When interstitial O atom in the vicinity of the a-HfO2/a-InGaZnO4 interface (0.7 Å into amorphous InGaZnO4 from interface 2, bonded to 1 Hf + 1 In + 1 O at charge +1 and to 2 Hf + 1 In at charge -2) is calculated with TASK (remark: one site in one model; shallow levels aren't counted; the defect moves or rebonds away from this site), the stable charge state q at E_F = E_V (amorphous InGaZnO4) is 1 e and the stable charge state at the CBM of amorphous InGaZnO4 is -2 e.

We ran HISS on missing O atom with Se added, near the boundary of amorphous Al2O3 on amorphous InGaZnO4 (0.2 Å deep in a-InGaZnO4, measured from interface 1) (remark: one site in one model; shallow levels aren't counted; the passivant doesn't stay bonded at the defect; includes a wider rearrangement of the stack; a more oxidized form may be more stable; its depth differs with its charge) and found that its stable charge state q at E_F = E_V (amorphous InGaZnO4) is 6 e and its stable charge state at the CBM of amorphous InGaZnO4 is 0.00 e.

We ran r2SCAN meta-GGA on N on O's site near the interface of amorphous SiO2 on amorphous InGaZnO4 (6.3 Å into the amorphous InGaZnO4 from interface 2) (remark: one site in one model; shallow levels aren't counted; includes a wider rearrangement of the stack; a more oxidized form may be more stable; its depth differs with its charge) and found that its stable charge state q at E_F = E_V (amorphous InGaZnO4) is 5 e and its stable charge state at the CBM of amorphous InGaZnO4 is -1 e.